MgCdS2 in P3m1, under uniaxial strain of +3% in the [0001] direction | GGA-PBEsol | energy difference ΔE with respect to the unstrained lattice: 4.064 meV per atom | longitudinal stress in uniaxial tension (+) or compression (−): 1.999 GPa
CdCl2 (cadmium(II) chloride) in R-3m, under uniaxial strain of +1.6% in the [11-20] direction | PBE+D3(BJ) | energy difference ΔE with respect to the unstrained lattice: 0.675 meV per atom | longitudinal stress in uniaxial tension (+) or compression (−): 0.651 GPa
B2 IrAl in Pm-3m, ε_biax = -0.5% in the (001) plane | PET-OMat-S (machine-learned potential) | energy difference ΔE with respect to the unstrained lattice: 0.618 meV per atom | ⟨σ∥⟩ (tension positive): -1.397 GPa
antifluorite lithium selenide in Fm-3m, ε_biax = -2% in the (111) plane | PET-OMat-S (machine-learned potential) | energy difference ΔE with respect to the unstrained lattice: 3.790 meV per atom | ⟨σ∥⟩ (tension positive): -1.706 GPa